Simulation summary

DFT-HSE06 gives an In vacancy with added H near the interface of amorphous Al2O3 on bixbyite In2O3(001) (3.7 Å into the bixbyite In2O3 from interface 1) (remark: one site in one model; a metastable level; this method missed its lab check) a +1/0 transition level above the VBM of bixbyite In2O3 of 1.80 eV, a 0/-1 transition level above the VBM of bixbyite In2O3 of 1.20 eV and a -1/-2 transition level above the VBM of bixbyite In2O3 of 1.31 eV.